Calculated properties

r2SCAN ΔSCF gives a Ti atom (bonded to 1 H at 1.79 Å, 3 N at 2.06 to 2.12 Å and 1 O at 2.54 Å; bonded to the added H; in the electrode's outer plane that the polarization points away from) at interstitial H (1.8 Å into the orthorhombic Hf0.5Zr0.5O2 from the electrode's outer plane that the polarization points away from) in a stack of orthorhombic Hf0.5Zr0.5O2 between TiN(111) electrodes (remark: atoms' shifts narrowly missed their lab check; one small model of the interface; the stack's own moments are left out) a Ti 2p core-level shift relative to the same atom in the defect-free structure of 0.16 eV.